r2SCAN+rVV10//rev-vdW-DF2 run on reaction Mo((CH3)3CN)2Cl2* + O* → Mo(CH3C(CH2)(CH3)N)((CH3)3CN)Cl2* + OH* on Mo(110) precovered with 9.1 O per nm², surface cell area 1.75 nm² (remark: the same calculation in rev-vdW-DF2 missed its lab check on clean surfaces' barriers; the clean surface's cell may differ in width) finished: TS energy shift, covered minus clean surface, gas-referenced = 2.35 eV
harmonic transition-state theory on r2SCAN+rVV10//rev-vdW-DF2 run on the reaction RuCp2* + H* → Ru(Cp)* + CpH* on Ru(10-15) precovered with 11.8 H per nm², 1.69 nm² cell (remark: the same calculation in rev-vdW-DF2 missed its lab check on clean surfaces' barriers; an adsorbate's ring lies on the surface, and has nearly left its metal; the barrier may be far too high, as the path may not begin at the reactant's lowest pose; the barrier may be too low, as DFT didn't follow the whole path; DFT didn't follow the whole path; may be too fast, as any rise to the separated fragments isn't counted) finished: lg(kf/s⁻¹) at 200 °C, site-normalised, unit coverages = -5.2, lg(kf/s⁻¹) at 300 °C, site-normalised, unit coverages = -1.8, lg(kf/s⁻¹) at 400 °C, site-normalised, unit coverages = 0.5
r2SCAN+rVV10 run on α-cristobalite SiO2(101) with 4.9 NH2 per nm², etch step (*O)SiF3 + HF(g) + NH3(g) → *OH + NH3(g) + SiF4(g) (HF breaking the last Si-O back bond, with NH3 as the proton's relay; once the site has reacted with 2 HF), 1.63 nm² cell (remark: the surface is metastable, as it has a lower form) finished: Δμ⊥ per cell (outward positive, post-step minus pre-step surface, any gas product gone) = 0.14 e Å
rev-vdW-DF2 run on reaction Al(N(CH3)2)2(CH3)* → Al(N(CH3)2)2* + CH3* on Al-terminated D023-ZrAl3(110) (remark: this method puts whole depositions too far uphill) finished: ΔE of reaction with adsorbates at infinite separation = 0.27 eV